DFT results

With binary-encounter-Bethe (BEB) theory on Hartree-Fock orbitals with an ωB97M-V threshold, we obtain for gaseous Lu(OH)3 (name: trihydroxolutetium) (remark: not checked against measurements; Hartree-Fock's electronic state may differ from DFT's) a peak total electron-impact ionization cross section of 9.43 Å² and an electron energy at the peak of the ionization cross section of 98 eV. Calculations on gaseous SiH2(NH2)2 (name: diaminosilane) with binary-encounter-Bethe (BEB) theory on Hartree-Fock orbitals with an ωB97M-V threshold (remark: not checked against measurements) yield a peak total electron-impact ionization cross section of 8.87 Å² and an electron energy at the peak of the ionization cross section of 73 eV. With binary-encounter-Bethe (BEB) theory on Hartree-Fock orbitals with an ωB97M-V threshold, we obtain for gaseous SCl2 (name: sulfur dichloride) a peak total electron-impact ionization cross section of 9.47 Å². Calculations on gaseous Li(MeCp) (name: (methylcyclopentadienyl)lithium) with binary-encounter-Bethe (BEB) theory on Hartree-Fock orbitals with an ωB97M-V threshold (remark: not checked against measurements) yield a peak total electron-impact ionization cross section of 16.0 Å² and an electron energy at the peak of the ionization cross section of 68 eV. With binary-encounter-Bethe (BEB) theory on Hartree-Fock orbitals with an ωB97M-V threshold, we obtain for gaseous SnClI (name: chloroiodotin) (remark: not checked against measurements) a peak total electron-impact ionization cross section of 12.6 Å² and an electron energy at the peak of the ionization cross section of 56 eV. With binary-encounter-Bethe (BEB) theory on Hartree-Fock orbitals with an ωB97M-V threshold, we obtain for gaseous RhI (name: rhodium monoiodide) (remark: not checked against measurements; its ionization threshold is unsure; Hartree-Fock's electronic state may differ from DFT's) a peak total electron-impact ionization cross section of 11.9 Å² and an electron energy at the peak of the ionization cross section of 56 eV. Calculations on gaseous Cu(thd) (name: (2,2,6,6-tetramethyl-3,5-heptanedionato)copper) with binary-encounter-Bethe (BEB) theory on Hartree-Fock orbitals with an ωB97M-V threshold (remark: not checked against measurements; its ionization threshold is unsure; Hartree-Fock's electronic state may differ from DFT's) yield a peak total electron-impact ionization cross section of 30.2 Å² and an electron energy at the peak of the ionization cross section of 89 eV. With binary-encounter-Bethe (BEB) theory on Hartree-Fock orbitals with an ωB97M-V threshold, we obtain for gaseous HfCp2Cl2 (name: dichlorobis(cyclopentadienyl)hafnium) (remark: not checked against measurements; Hartree-Fock's electronic state may differ from DFT's) a peak total electron-impact ionization cross section of 30.6 Å² and an electron energy at the peak of the ionization cross section of 73 eV. Calculations on gaseous SiMe3(NEt2) (name: (diethylamino)trimethylsilane) with binary-encounter-Bethe (BEB) theory on Hartree-Fock orbitals with an ωB97M-V threshold (remark: not checked against measurements) yield a peak total electron-impact ionization cross section of 24.8 Å² and an electron energy at the peak of the ionization cross section of 74 eV. Calculations on gaseous AsI2 (name: arsenic diiodide) with binary-encounter-Bethe (BEB) theory on Hartree-Fock orbitals with an ωB97M-V threshold (remark: not checked against measurements) yield a peak total electron-impact ionization cross section of 14.4 Å² and an electron energy at the peak of the ionization cross section of 53 eV. Calculations on gaseous 4-MeOC6H4NH2 (name: 4-methoxyaniline) with binary-encounter-Bethe (BEB) theory on Hartree-Fock orbitals with an ωB97M-V threshold yield a peak total electron-impact ionization cross section of 18.8 Å². With binary-encounter-Bethe (BEB) theory on Hartree-Fock orbitals with an ωB97M-V threshold, we obtain for gaseous Zn(SH) (name: (sulfanyl)zinc) (remark: not checked against measurements) a peak total electron-impact ionization cross section of 7.45 Å² and an electron energy at the peak of the ionization cross section of 61 eV. With binary-encounter-Bethe (BEB) theory on Hartree-Fock orbitals with an ωB97M-V threshold, we obtain for gaseous InCl2(OCH2CF3) (name: dichloro(2,2,2-trifluoroethoxo)indium) (remark: not checked against measurements) a peak total electron-impact ionization cross section of 16.7 Å² and an electron energy at the peak of the ionization cross section of 92 eV. With binary-encounter-Bethe (BEB) theory on Hartree-Fock orbitals with an ωB97M-V threshold, we obtain for gaseous InMe2Br (name: bromodimethylindium) (remark: not checked against measurements) a peak total electron-impact ionization cross section of 14.0 Å² and an electron energy at the peak of the ionization cross section of 70 eV. Calculations on gaseous MgF(NH2) (name: amidofluoromagnesium) with binary-encounter-Bethe (BEB) theory on Hartree-Fock orbitals with an ωB97M-V threshold (remark: not checked against measurements) yield a peak total electron-impact ionization cross section of 6.02 Å² and an electron energy at the peak of the ionization cross section of 81 eV. With binary-encounter-Bethe (BEB) theory on Hartree-Fock orbitals with an ωB97M-V threshold, we obtain for gaseous Ru(allyl)I(CO) (name: (allyl)(carbonyl)iodoruthenium) (remark: not checked against measurements; Hartree-Fock's electronic state may differ from DFT's) a peak total electron-impact ionization cross section of 19.5 Å² and an electron energy at the peak of the ionization cross section of 72 eV. With binary-encounter-Bethe (BEB) theory on Hartree-Fock orbitals with an ωB97M-V threshold, we obtain for gaseous HCOF (name: formyl fluoride) a peak total electron-impact ionization cross section of 4.06 Å². With binary-encounter-Bethe (BEB) theory on Hartree-Fock orbitals with an ωB97M-V threshold, we obtain for gaseous RuCl2(CO)4 (name: tetracarbonyldichlororuthenium) (remark: not checked against measurements; Hartree-Fock's electronic state may differ from DFT's) a peak total electron-impact ionization cross section of 20.6 Å² and an electron energy at the peak of the ionization cross section of 84 eV. With binary-encounter-Bethe (BEB) theory on Hartree-Fock orbitals with an ωB97M-V threshold, we obtain for gaseous SnF3I (name: trifluoroiodotin) (remark: not checked against measurements) a peak total electron-impact ionization cross section of 9.74 Å² and an electron energy at the peak of the ionization cross section of 83 eV. With binary-encounter-Bethe (BEB) theory on Hartree-Fock orbitals with an ωB97M-V threshold, we obtain for gaseous InF2Cl (name: chlorodifluoroindium) (remark: not checked against measurements) a peak total electron-impact ionization cross section of 7.98 Å² and an electron energy at the peak of the ionization cross section of 98 eV. Calculations on gaseous AlMe3(OH2) (name: aquatrimethylaluminium) with binary-encounter-Bethe (BEB) theory on Hartree-Fock orbitals with an ωB97M-V threshold (remark: not checked against measurements) yield a peak total electron-impact ionization cross section of 14.8 Å² and an electron energy at the peak of the ionization cross section of 70 eV. Calculations on gaseous AlH(iPr) (name: hydrido(isopropyl)aluminium) with binary-encounter-Bethe (BEB) theory on Hartree-Fock orbitals with an ωB97M-V threshold (remark: not checked against measurements) yield a peak total electron-impact ionization cross section of 12.3 Å² and an electron energy at the peak of the ionization cross section of 64 eV. With binary-encounter-Bethe (BEB) theory on Hartree-Fock orbitals with an ωB97M-V threshold, we obtain for gaseous PbF2 (name: lead difluoride) (remark: not checked against measurements; too low, as an outer core shell is left out) a peak total electron-impact ionization cross section of 5.27 Å² and an electron energy at the peak of the ionization cross section of 96 eV. Calculations on gaseous Si(OH)(OMe)2 (name: hydroxodimethoxosilicon) with binary-encounter-Bethe (BEB) theory on Hartree-Fock orbitals with an ωB97M-V threshold (remark: not checked against measurements) yield a peak total electron-impact ionization cross section of 12.7 Å² and an electron energy at the peak of the ionization cross section of 85 eV. With binary-encounter-Bethe (BEB) theory on Hartree-Fock orbitals with an ωB97M-V threshold, we obtain for gaseous BH3(NH3) (name: amminetrihydridoboron) (remark: not checked against measurements) a peak total electron-impact ionization cross section of 6.55 Å² and an electron energy at the peak of the ionization cross section of 68 eV. Calculations on gaseous SbH2(NEtMe) (name: (ethylmethylamido)dihydridoantimony) with binary-encounter-Bethe (BEB) theory on Hartree-Fock orbitals with an ωB97M-V threshold (remark: not checked against measurements) yield a peak total electron-impact ionization cross section of 15.8 Å² and an electron energy at the peak of the ionization cross section of 68 eV. With binary-encounter-Bethe (BEB) theory on Hartree-Fock orbitals with an ωB97M-V threshold, we obtain for gaseous SiH2(SiMe3) (name: dihydrido(trimethylsilyl)silicon) (remark: not checked against measurements) a peak total electron-impact ionization cross section of 16.4 Å² and an electron energy at the peak of the ionization cross section of 66 eV. With binary-encounter-Bethe (BEB) theory on Hartree-Fock orbitals with an ωB97M-V threshold, we obtain for gaseous PCl2(NCO) (name: dichloro(isocyanato)phosphine) (remark: not checked against measurements) a peak total electron-impact ionization cross section of 12.5 Å² and an electron energy at the peak of the ionization cross section of 79 eV. Calculations on gaseous ScCl2(SMe) (name: dichloro(methanethiolato)scandium) with binary-encounter-Bethe (BEB) theory on Hartree-Fock orbitals with an ωB97M-V threshold (remark: not checked against measurements; Hartree-Fock's electronic state may differ from DFT's) yield a peak total electron-impact ionization cross section of 15.8 Å² and an electron energy at the peak of the ionization cross section of 68 eV. With binary-encounter-Bethe (BEB) theory on Hartree-Fock orbitals with an ωB97M-V threshold, we obtain for gaseous SiMe2(OH)2 (name: dihydroxydimethylsilane) (remark: not checked against measurements) a peak total electron-impact ionization cross section of 11.8 Å² and an electron energy at the peak of the ionization cross section of 82 eV. With binary-encounter-Bethe (BEB) theory on Hartree-Fock orbitals with an ωB97M-V threshold, we obtain for gaseous WH2Cl3 (name: trichlorodihydridotungsten) (remark: not checked against measurements; Hartree-Fock's electronic state may differ from DFT's; a structure keeps a stray imaginary mode) a peak total electron-impact ionization cross section of 14.1 Å² and an electron energy at the peak of the ionization cross section of 72 eV. With binary-encounter-Bethe (BEB) theory on Hartree-Fock orbitals with an ωB97M-V threshold, we obtain for gaseous WO2(OMe) (name: methoxodioxotungsten) (remark: not checked against measurements; Hartree-Fock's electronic state may differ from DFT's) a peak total electron-impact ionization cross section of 10.4 Å² and an electron energy at the peak of the ionization cross section of 92 eV.